Relaxed structures from a DFT study of pyridine adsorbed on bare Ag(111)

They can include metastable forms and reference structures, such as a clean host or a free molecule. Learned potentials proposed many of the starting structures, and made any amorphous part.

A slab (Ag64C5H5N), relaxed in r2SCAN+rVV10 with the first 32 atoms held:
75
Lattice="11.5303 0 0 -5.7651 9.9855 0 0 0 28" pbc="T T F"
Ag 0 1.664 5
Ag 2.883 1.664 5
Ag 5.765 1.664 5
Ag 8.648 1.664 5
Ag -1.441 4.161 5
Ag 1.441 4.161 5
Ag 4.324 4.161 5
Ag 7.206 4.161 5
Ag -2.883 6.657 5
Ag 0 6.657 5
Ag 2.883 6.657 5
Ag 5.765 6.657 5
Ag -4.324 9.153 5
Ag -1.441 9.153 5
Ag 1.441 9.153 5
Ag 4.324 9.153 5
Ag 1.441 0.832 7.354
Ag 4.324 0.832 7.354
Ag 7.206 0.832 7.354
Ag 10.089 0.832 7.354
Ag 0 3.329 7.354
Ag 2.883 3.329 7.354
Ag 5.765 3.329 7.354
Ag 8.648 3.329 7.354
Ag -1.441 5.825 7.354
Ag 1.441 5.825 7.354
Ag 4.324 5.825 7.354
Ag 7.206 5.825 7.354
Ag -2.883 8.321 7.354
Ag 0 8.321 7.354
Ag 2.883 8.321 7.354
Ag 5.765 8.321 7.354
Ag 2.854 0.015 9.68
Ag 5.742 0.016 9.682
Ag 8.63 0.016 9.681
Ag 11.507 0.013 9.691
Ag 1.417 2.507 9.681
Ag 4.3 2.511 9.691
Ag 7.183 2.511 9.692
Ag 10.067 2.506 9.682
Ag -0.025 5.021 9.711
Ag 2.861 5.008 9.685
Ag 5.742 5.008 9.691
Ag 8.623 5.008 9.686
Ag -1.454 7.496 9.71
Ag 1.406 7.497 9.711
Ag 4.301 7.505 9.686
Ag 7.182 7.505 9.686
Ag -0.025 1.679 12.035
Ag 2.855 1.68 12.039
Ag 5.738 1.685 12.038
Ag 8.623 1.681 12.039
Ag -1.481 4.158 12.009
Ag 1.43 4.155 12.008
Ag 4.301 4.175 12.036
Ag 7.176 4.176 12.038
Ag -2.927 6.67 12.021
Ag 2.876 6.672 12.02
Ag 5.739 6.674 12.039
Ag -4.351 9.171 12.033
Ag -1.479 9.195 12.004
Ag 1.427 9.193 12.005
Ag 4.301 9.17 12.035
Ag -0.025 6.673 12.099
N -0.03 6.702 14.472
H -0.028 8.761 14.537
H -0.032 4.645 14.588
C -0.031 7.858 15.143
C -0.032 5.563 15.171
C -0.036 7.922 16.527
C -0.036 5.534 16.557
H -0.037 8.885 17.02
H -0.038 4.583 17.074
C -0.038 6.737 17.249
H -0.041 6.75 18.332

A slab (Ag64C5H5N), relaxed in r2SCAN+rVV10 with the first 32 atoms held:
75
Lattice="11.5303 0 0 -5.7651 9.9855 0 0 0 28" pbc="T T F"
Ag 0 1.664 5
Ag 2.883 1.664 5
Ag 5.765 1.664 5
Ag 8.648 1.664 5
Ag -1.441 4.161 5
Ag 1.441 4.161 5
Ag 4.324 4.161 5
Ag 7.206 4.161 5
Ag -2.883 6.657 5
Ag 0 6.657 5
Ag 2.883 6.657 5
Ag 5.765 6.657 5
Ag -4.324 9.153 5
Ag -1.441 9.153 5
Ag 1.441 9.153 5
Ag 4.324 9.153 5
Ag 1.441 0.832 7.354
Ag 4.324 0.832 7.354
Ag 7.206 0.832 7.354
Ag 10.089 0.832 7.354
Ag 0 3.329 7.354
Ag 2.883 3.329 7.354
Ag 5.765 3.329 7.354
Ag 8.648 3.329 7.354
Ag -1.441 5.825 7.354
Ag 1.441 5.825 7.354
Ag 4.324 5.825 7.354
Ag 7.206 5.825 7.354
Ag -2.883 8.321 7.354
Ag 0 8.321 7.354
Ag 2.883 8.321 7.354
Ag 5.765 8.321 7.354
Ag 2.858 0.013 9.689
Ag 5.742 0.015 9.691
Ag 8.626 0.015 9.688
Ag 11.504 0.015 9.686
Ag 1.417 2.503 9.681
Ag 4.299 2.51 9.692
Ag 7.182 2.504 9.684
Ag 10.064 2.523 9.717
Ag -0.036 5.001 9.708
Ag 2.862 5.009 9.679
Ag 5.738 5.009 9.68
Ag 8.634 5 9.708
Ag -1.465 7.503 9.688
Ag 1.423 7.504 9.681
Ag 4.301 7.507 9.685
Ag 7.177 7.505 9.681
Ag -0.017 1.667 12.033
Ag 2.859 1.673 12.039
Ag 5.733 1.674 12.039
Ag 8.612 1.669 12.033
Ag 1.443 4.162 11.994
Ag 4.297 4.175 12.039
Ag 7.153 4.163 11.999
Ag -2.927 6.697 12
Ag -0.005 6.694 11.999
Ag 2.864 6.672 12.029
Ag 5.732 6.672 12.029
Ag -4.355 9.171 12.038
Ag -1.469 9.172 12.036
Ag 1.419 9.17 12.036
Ag 4.298 9.167 12.036
Ag -1.47 4.153 12.112
N -1.453 4.927 14.482
H 0.608 4.927 14.559
H 8.023 5.089 14.553
C -0.285 5.482 14.832
C -2.574 5.573 14.829
C -0.189 6.699 15.497
C -2.576 6.793 15.493
H 0.785 7.107 15.733
H -3.516 7.277 15.726
C -1.358 7.373 15.822
H -1.321 8.336 16.316

A slab (Ag64C5H5N), relaxed in r2SCAN+rVV10 with the first 32 atoms held:
75
Lattice="11.5303 0 0 -5.7651 9.9855 0 0 0 28" pbc="T T F"
Ag 0 1.664 5
Ag 2.883 1.664 5
Ag 5.765 1.664 5
Ag 8.648 1.664 5
Ag -1.441 4.161 5
Ag 1.441 4.161 5
Ag 4.324 4.161 5
Ag 7.206 4.161 5
Ag -2.883 6.657 5
Ag 0 6.657 5
Ag 2.883 6.657 5
Ag 5.765 6.657 5
Ag -4.324 9.153 5
Ag -1.441 9.153 5
Ag 1.441 9.153 5
Ag 4.324 9.153 5
Ag 1.441 0.832 7.354
Ag 4.324 0.832 7.354
Ag 7.206 0.832 7.354
Ag 10.089 0.832 7.354
Ag 0 3.329 7.354
Ag 2.883 3.329 7.354
Ag 5.765 3.329 7.354
Ag 8.648 3.329 7.354
Ag -1.441 5.825 7.354
Ag 1.441 5.825 7.354
Ag 4.324 5.825 7.354
Ag 7.206 5.825 7.354
Ag -2.883 8.321 7.354
Ag 0 8.321 7.354
Ag 2.883 8.321 7.354
Ag 5.765 8.321 7.354
Ag 2.855 0.016 9.679
Ag 5.746 0.018 9.684
Ag 8.624 0.013 9.688
Ag 11.502 0.013 9.685
Ag 1.417 2.507 9.679
Ag 4.3 2.512 9.691
Ag 7.182 2.51 9.691
Ag 10.066 2.506 9.681
Ag -0.025 5.021 9.708
Ag 2.864 5.011 9.682
Ag 5.741 5.009 9.69
Ag 8.624 5.008 9.688
Ag -1.454 7.498 9.708
Ag 1.405 7.498 9.718
Ag 4.297 7.506 9.687
Ag 7.177 7.508 9.68
Ag -0.023 1.676 12.03
Ag 2.856 1.681 12.039
Ag 5.74 1.689 12.039
Ag 8.621 1.677 12.036
Ag -1.478 4.15 12
Ag 1.44 4.16 11.997
Ag 4.304 4.178 12.039
Ag 7.176 4.177 12.037
Ag -2.941 6.679 11.999
Ag 2.871 6.671 12.034
Ag 5.734 6.676 12.038
Ag -4.355 9.177 12.028
Ag -1.47 9.201 11.996
Ag 1.419 9.183 12.032
Ag 4.299 9.17 12.036
Ag -0.007 6.684 12.112
N -0.681 6.31 14.479
H -1.744 8.076 14.543
H 0.241 4.467 14.565
C -0.653 5.02 14.84
C -1.758 7.026 14.827
C -1.693 4.396 15.518
C -2.846 6.488 15.503
H -3.698 7.114 15.735
H -1.621 3.344 15.764
C -2.817 5.142 15.844
H 7.872 4.683 16.348

A slab (Ag64C5H5N), relaxed in r2SCAN+rVV10 with the first 32 atoms held:
75
Lattice="11.5303 0 0 -5.7651 9.9855 0 0 0 28" pbc="T T F"
Ag 0 1.664 5
Ag 2.883 1.664 5
Ag 5.765 1.664 5
Ag 8.648 1.664 5
Ag -1.441 4.161 5
Ag 1.441 4.161 5
Ag 4.324 4.161 5
Ag 7.206 4.161 5
Ag -2.883 6.657 5
Ag 0 6.657 5
Ag 2.883 6.657 5
Ag 5.765 6.657 5
Ag -4.324 9.153 5
Ag -1.441 9.153 5
Ag 1.441 9.153 5
Ag 4.324 9.153 5
Ag 1.441 0.832 7.354
Ag 4.324 0.832 7.354
Ag 7.206 0.832 7.354
Ag 10.089 0.832 7.354
Ag 0 3.329 7.354
Ag 2.883 3.329 7.354
Ag 5.765 3.329 7.354
Ag 8.648 3.329 7.354
Ag -1.441 5.825 7.354
Ag 1.441 5.825 7.354
Ag 4.324 5.825 7.354
Ag 7.206 5.825 7.354
Ag -2.883 8.321 7.354
Ag 0 8.321 7.354
Ag 2.883 8.321 7.354
Ag 5.765 8.321 7.354
Ag 2.858 0.012 9.691
Ag 5.736 0.014 9.678
Ag 8.627 0.015 9.684
Ag 11.51 0.013 9.686
Ag 1.419 2.507 9.685
Ag 4.299 2.504 9.677
Ag 7.183 2.51 9.69
Ag 10.066 2.51 9.693
Ag -0.023 5.006 9.688
Ag 2.858 5.02 9.71
Ag 5.746 5.007 9.682
Ag 8.625 5.007 9.691
Ag -1.466 7.504 9.684
Ag 1.43 7.494 9.71
Ag 4.288 7.496 9.714
Ag 7.184 7.504 9.685
Ag -0.024 1.678 12.038
Ag 2.858 1.676 12.035
Ag 5.739 1.677 12.039
Ag 8.622 1.683 12.039
Ag 4.318 4.149 11.995
Ag -1.469 4.175 12.038
Ag 1.406 4.159 12.017
Ag 7.186 4.173 12.036
Ag -2.907 6.673 12.039
Ag -0.044 6.67 12.02
Ag 5.76 6.668 12.02
Ag -4.348 9.167 12.035
Ag -1.468 9.169 12.034
Ag 1.404 9.195 11.998
Ag 4.304 9.185 12.02
Ag 2.86 6.67 12.104
N 2.822 6.635 14.482
H 3.733 4.788 14.565
H 1.905 8.478 14.585
C 3.306 5.591 15.162
C 2.286 7.646 15.173
C 3.273 5.514 16.546
C 2.21 7.653 16.557
H 3.68 4.645 17.045
H 1.763 8.497 17.067
C 2.713 6.566 17.258
H 2.669 6.538 18.34

A slab (Ag64C5H5N), relaxed in rev-vdW-DF2 with the first 32 atoms held:
75
Lattice="11.6167 0 0 -5.8084 10.0604 0 0 0 28.21" pbc="T T F"
Ag 0 1.676 5.037
Ag 2.905 1.676 5.037
Ag 5.808 1.676 5.037
Ag 8.713 1.676 5.037
Ag -1.452 4.192 5.037
Ag 1.452 4.192 5.037
Ag 4.356 4.192 5.037
Ag 7.26 4.192 5.037
Ag -2.905 6.707 5.037
Ag 0 6.707 5.037
Ag 2.905 6.707 5.037
Ag 5.808 6.707 5.037
Ag -4.356 9.222 5.037
Ag -1.452 9.222 5.037
Ag 1.452 9.222 5.037
Ag 4.356 9.222 5.037
Ag 1.452 0.838 7.409
Ag 4.356 0.838 7.409
Ag 7.26 0.838 7.409
Ag 10.165 0.838 7.409
Ag 0 3.354 7.409
Ag 2.905 3.354 7.409
Ag 5.808 3.354 7.409
Ag 8.713 3.354 7.409
Ag -1.452 5.869 7.409
Ag 1.452 5.869 7.409
Ag 4.356 5.869 7.409
Ag 7.26 5.869 7.409
Ag -2.905 8.383 7.409
Ag 0 8.383 7.409
Ag 2.905 8.383 7.409
Ag 5.808 8.383 7.409
Ag 1.429 2.522 9.75
Ag 2.878 0.011 9.753
Ag 5.786 0.013 9.756
Ag 8.694 0.012 9.755
Ag 11.594 0.01 9.763
Ag 4.333 2.527 9.763
Ag 7.237 2.527 9.765
Ag 10.143 2.521 9.753
Ag 2.885 5.043 9.755
Ag 5.786 5.043 9.763
Ag 8.687 5.043 9.757
Ag -0.024 5.057 9.783
Ag -1.462 7.549 9.786
Ag 1.415 7.549 9.788
Ag 4.334 7.559 9.758
Ag 7.237 7.559 9.758
Ag -0.024 1.686 12.125
Ag 2.879 1.687 12.13
Ag 5.783 1.693 12.131
Ag 8.688 1.687 12.13
Ag -1.493 4.182 12.092
Ag 1.446 4.179 12.087
Ag 4.336 4.202 12.128
Ag 7.231 4.203 12.13
Ag -2.947 6.716 12.112
Ag 2.898 6.717 12.112
Ag 5.784 6.721 12.13
Ag -4.382 9.235 12.125
Ag 4.334 9.234 12.128
Ag -1.486 9.257 12.099
Ag 1.436 9.255 12.102
Ag -0.023 6.717 12.21
H 0.062 4.573 14.623
N -0.028 6.644 14.604
H -0.118 8.708 14.768
C 0.02 5.468 15.251
C -0.081 7.771 15.332
C 0.018 5.372 16.64
C -0.088 7.766 16.724
H 0.059 4.391 17.113
H -0.133 8.71 17.268
C -0.037 6.544 17.392
H -0.041 6.504 18.482

A slab (Ag64C5H5N), relaxed in vdW-DF2 with the first 32 atoms held:
75
Lattice="12.2405 0 0 -6.1203 10.6006 0 0 0 29.7248" pbc="T T F"
Ag 0 1.767 5.308
Ag 3.061 1.767 5.308
Ag 6.12 1.767 5.308
Ag 9.181 1.767 5.308
Ag -1.53 4.417 5.308
Ag 1.53 4.417 5.308
Ag 4.59 4.417 5.308
Ag 7.65 4.417 5.308
Ag -3.061 7.067 5.308
Ag 0 7.067 5.308
Ag 3.061 7.067 5.308
Ag 6.12 7.067 5.308
Ag -4.59 9.717 5.308
Ag -1.53 9.717 5.308
Ag 1.53 9.717 5.308
Ag 4.59 9.717 5.308
Ag 1.53 0.883 7.807
Ag 4.59 0.883 7.807
Ag 7.65 0.883 7.807
Ag 10.71 0.883 7.807
Ag 0 3.534 7.807
Ag 3.061 3.534 7.807
Ag 6.12 3.534 7.807
Ag 9.181 3.534 7.807
Ag -1.53 6.184 7.807
Ag 1.53 6.184 7.807
Ag 4.59 6.184 7.807
Ag 7.65 6.184 7.807
Ag -3.061 8.834 7.807
Ag 0 8.834 7.807
Ag 3.061 8.834 7.807
Ag 6.12 8.834 7.807
Ag 3.047 0.006 10.281
Ag 6.11 0.01 10.28
Ag 9.182 0.008 10.275
Ag 12.235 0.005 10.295
Ag 10.706 2.649 10.278
Ag 1.521 2.653 10.281
Ag 4.581 2.657 10.292
Ag 7.642 2.657 10.294
Ag -0.008 5.324 10.323
Ag 3.055 5.304 10.284
Ag 6.111 5.307 10.293
Ag 9.169 5.306 10.281
Ag -1.524 7.949 10.323
Ag 1.508 7.948 10.321
Ag 4.585 7.959 10.28
Ag 7.641 7.96 10.281
Ag -0.001 1.767 12.807
Ag 3.055 1.771 12.81
Ag 6.114 1.779 12.809
Ag 9.179 1.772 12.804
Ag -1.554 4.392 12.761
Ag 1.542 4.397 12.777
Ag 4.589 4.42 12.809
Ag 7.64 4.42 12.809
Ag -3.093 7.067 12.776
Ag 3.088 7.07 12.773
Ag 6.118 7.073 12.81
Ag -4.594 9.722 12.806
Ag 4.592 9.722 12.806
Ag -1.544 9.751 12.775
Ag 1.544 9.759 12.752
Ag -0.002 7.073 12.878
N 0.025 7.098 15.427
H 1.136 8.844 15.506
H -1.084 5.353 15.56
C -0.587 6.127 16.136
C 0.655 8.079 16.106
C -0.593 6.1 17.532
C 0.697 8.127 17.5
H 1.217 8.937 17.995
H -1.101 5.298 18.051
C 0.061 7.119 18.228
H 0.075 7.126 19.31
